First-principles data

MnFe2Ni (P-6m2) by PET-OMat-S (machine-learned potential) => stiffness matrix element C44 91.11 GPa, Poisson's ratio (Voigt–Reuss–Hill average) 0.194, vL (polycrystal) 5.627 km s⁻¹, speed of sound (shear waves, polycrystal) 3.467 km s⁻¹, Debye characteristic temperature from elastic data 519.9 K
monoclinic NaLi3Cu2As2 (Pm) by PBEsol => volume 17.0 Å^3/atom